Computed values

Crystal  Symmetry  Functional  Result
CHN₅Te₃  Cc  LDA  density of states within about 0.4 eV of the Fermi level 0.222 states/eV per atom
In₅La₄O₁₃  Pbam  r²SCAN  density of states within about 0.4 eV of the Fermi level 0.103 states/eV per atom; shear modulus (Hill average) 56.36 GPa; Young's modulus (Hill average) 149.7 GPa; Poisson's ratio (Hill average) 0.328; longitudinal speed of sound in a polycrystal 5.571 km/s; transverse speed of sound in a polycrystal 2.816 km/s